C substituting for Si at the (101) twin boundary in MnP-type NiSi, one solute atom per 1.01 nm²
functional: PBEsol
remark: not checked against measurements; the solute relaxes over 1 Å off that site
segregation energy from a substitutional site in bulk NiSi (negative if bound) (most stable site): -0.29 eV